DFT results

r2SCAN meta-GGA run on ordered In0.2Al0.8N in I-4, substitutional oxygen impurity at the nitrogen site (ON) (next to 3 Al and 1 In), 1/20 substitution finished: lattice parameter a = 7.094 Å, unit cell dimension c = 4.514 Å, ⟨dNN⟩ (dopant site, 4-fold coordination) = 2.018 Å, relative change in mean atomic volume = 0.635 %